Calculated properties

r2SCAN+rVV10 predicts that Ti3NbN4 (P4/mmm) has an electronic DOS in a window of about ±0.2 eV centered on the Fermi energy of 0.414 states/eV per atom.
PBE gives a sheet of CdSiS3 an electronic DOS in a window of about ±0.2 eV centered on the Fermi energy of 0.327 states/eV per atom.
r2SCAN gives VSnHfSe6 (P3m1) an electronic DOS in a window of about ±0.2 eV centered on the Fermi energy of 0.290 states/eV per atom, a spin polarization near the Fermi level of 72.93 % and a largest local magnetic moment (spin contribution) of 1.488 μB.
PBE predicts that AgCuAl2 (Pmm2) has an electronic DOS in a window of about ±0.2 eV centered on the Fermi energy of 0.242 states/eV per atom and a mean Fermi speed of 8.452 10⁵ m/s.
LDA predicts that InBAsSb (Pm) has an electronic DOS in a window of about ±0.2 eV centered on the Fermi energy of 0.108 states/eV per atom.
LDA gives RbZr2PCl6 (P4/mmm) an electronic DOS in a window of about ±0.2 eV centered on the Fermi energy of 1.222 states/eV per atom.
PBEsol gives ordered Cd0.6Zn0.4O (R-3m) an electronic DOS in a window of about ±0.2 eV centered on the Fermi energy of 0.020 states/eV per atom.
PBE predicts that ZrMoTe4 (P-6m2) has an electronic DOS in a window of about ±0.2 eV centered on the Fermi energy of 0.327 states/eV per atom.
optB86b-vdW gives Pt2GeSi2 (I4/mmm) an electronic DOS in a window of about ±0.2 eV centered on the Fermi energy of 0.257 states/eV per atom.
PBEsol gives AgCo2 (P-3m1) (cell parameters taken from RhCo2) an electronic DOS in a window of about ±0.2 eV centered on the Fermi energy of 0.687 states/eV per atom, a mean Fermi speed of 4.151 10⁵ m/s, a spin polarization near the Fermi level of -53.77 % and a largest local magnetic moment (spin contribution) of 1.673 μB.
PBE gives HfTa2C3 (P-3m1) (-1.5% [1-100] uniaxial strain) an electronic DOS in a window of about ±0.2 eV centered on the Fermi energy of 0.276 states/eV per atom, an energy difference ΔE with respect to the unstrained lattice of 4.032 meV per atom and a σ (uniaxial, tension positive) of -7.620 GPa.
PBEsol gives C15 Laves phase TaV2 (+1.6% [111] uniaxial strain, lateral dimensions fixed) an electronic DOS in a window of about ±0.2 eV centered on the Fermi energy of 1.308 states/eV per atom, an energy difference ΔE with respect to the unstrained lattice of 2.698 meV per atom and a σ (uniaxial, tension positive) of 3.937 GPa.
LDA gives Hg2Sb2Te5 (P-3m1) (+2% biaxial strain parallel to (0001), zero out-of-plane strain) (remark: doubtful) an electronic DOS in a window of about ±0.2 eV centered on the Fermi energy of 0.248 states/eV per atom.
r2SCAN gives hexagonal close-packed Ir an electronic DOS in a window of about ±0.2 eV centered on the Fermi energy of 1.141 states/eV per atom, a mean Fermi speed of 5.786 10⁵ m/s, a Hill-averaged shear modulus GH of 155.6 GPa, an E_VRH of 410.3 GPa, a stiffness matrix element C11 of 645.7 GPa and a stiffness matrix element C12 of 219.2 GPa. In the lab, Ir (Fm-3m) shows a shear modulus of 214 GPa. In the lab, Ir (fcc, Fm-3m) shows a Young's modulus of 538 GPa (298 K).
LDA (VWN) gives MoReSe4 (P-6m2) an electronic DOS in a window of about ±0.2 eV centered on the Fermi energy of 0.546 states/eV per atom.
LAK predicts that Cu2GaAl2 (P3m1) (under 4 GPa pressure) has an electronic DOS in a window of about ±0.2 eV centered on the Fermi energy of 0.221 states/eV per atom.